Simulation summary

According to PBEsol, the (001) surface of InGa2AlS6 (C2/c) (9.3 Å film) has a γ_surf of 0.46 J m-2.

At the PBEsol level, the (101) face of Hf4SiP (P4/mcc, #124) (film 10.1 angstroms in thickness) shows a density of electronic states g(E) within roughly 0.2 eV on either side of the Fermi level of 0.604 states/eV per atom.

According to MACE-MPA-0 (machine-learned potential), Al4CdSb2As2Se (Pm, #6) has a volume per atom of 27.0 Å^3/atom.

At the PBEsol level, the neutral point defect V_Fe in PtCo2Fe (P4mm, #99) (cell size N_atoms = 32) shows a density of electronic states g(E) within roughly 0.4 eV on either side of the Fermi level of 1.046 states/eV per atom, a spin polarisation near the Fermi level of -48.99 %, a net magnetic moment of the simulation cell (spin only) of 48.52 μ_B and a largest atomic spin magnetic moment of 2.813 μ_B.